Computed values

According to r2SCAN+SOC, the chromium cobalt boride Cr3Co3B4 (space group Amm2) has a magnetic anisotropy constant of 0.18 MJ/m³, a magnetic anisotropy energy of 0.020 meV per magnetic atom, a magnetic anisotropy field of 1.3 T, a magnetic hardness parameter of 1.36 and a bound on the energy product of 25 kJ/m³.
According to r2SCAN+SOC, LaCo2BC (space group Cmcm) has a magnetic anisotropy constant of 0.12 MJ/m³ and a magnetic anisotropy energy of 0.025 meV per magnetic atom.
According to r2SCAN+SOC, MnRh2Ir8 (space group C2/m) has a magnetic anisotropy constant of 0.66 MJ/m³ and a magnetic anisotropy energy of 0.63 meV per magnetic atom.
According to r2SCAN+SOC, the manganese iron aluminum carbide Mn2Fe4Al2C (space group P4/mmm) has a magnetic anisotropy constant of -0.069 MJ/m³ and a magnetic anisotropy energy of -0.0077 meV per magnetic atom.
At the r2SCAN+SOC level, CrCo2Ni9 (space group P4/mmm) shows a magnetic anisotropy constant of 0.60 MJ/m³, a magnetic anisotropy energy of 0.040 meV per magnetic atom, a magnetic anisotropy field of 1.3 T, a magnetic hardness parameter of 0.75 and a bound on the energy product of 265 kJ/m³.
According to r2SCAN+SOC, the magnesium cobalt phosphide MgCo4P2 (space group P42/mnm) has a magnetic anisotropy constant of -0.50 MJ/m³ and a magnetic anisotropy energy of -0.064 meV per magnetic atom.
At the r2SCAN+SOC level, the Fe-Al compound Fe3Al4 (space group I4/mmm) shows a magnetic anisotropy constant of -0.35 MJ/m³ and a magnetic anisotropy energy of -0.098 meV per magnetic atom.
At the r2SCAN+SOC level, the sodium titanium iodide Na6TiI8 (space group R-3m) shows a magnetic anisotropy constant of -0.061 MJ/m³ and a magnetic anisotropy energy of -0.19 meV per magnetic atom.